| formula | symmetry | method | density [g/cm^3] | energy relative to competing phases [meV/atom] | atomization energy per atom [eV/atom] |
|---|---|---|---|---|---|
| Sc2SnS4 | Cmcm, no. 63 | r²SCAN | 3.72 | 39 | 4.97 |